formula  space group  method  calculated total extent of surface states into the band gap [eV]  calculated energy by which filled surface states extend into the bandgap [eV]  calculated extension of empty surface states into the gap from the conduction band edge [eV]
silver orthothioarsenite  R3c  a search for surface states (r²SCAN+rVV10)  1.19  0.00  1.20
Y₂CF₂  P-3m1  a search for surface states (r²SCAN)  0.10  0.10  0.00